[r²SCAN+rVV10] fluorinated monoclinic HfO₂(1̄11) surface at a F coverage of 18.3 nm⁻², reaction Hf* + 4 F* + 2 HCOOH(g) → Hf vacancy + HfF2(HCOO)2(g) + 2 HF(g) at a top Hf atom (originally bonded to already come out onto the surface, 6.3 Å from its site, and has 6 F), 1.31 nm² supercell with the surface rebuilt (remark: this method missed its lab check on which materials etch; the surface has many rebuilt forms, and lower ones may exist; the surface is metastable, as it has a lower form): overall reaction energy per atom removed = 3.14 eV